Simulation summary

Task: estimate the r2SCAN+rVV10 result for a surface Ru atom (bonded to 9 Ru, and to N of the adsorbate; 0.1 Å above the adsorbate-free surface's top heavy atom; one of 3 alike) beside intact adsorbed NO on Ru(0001) (clean surface) (surface concentration Γ = 0.99 nm⁻²).
Answer: shortest Ru–Ru bond length 2.61 Å, longest Ru–Ru bond length 2.82 Å and Ru–N bond length to the adsorbate 2.03 Å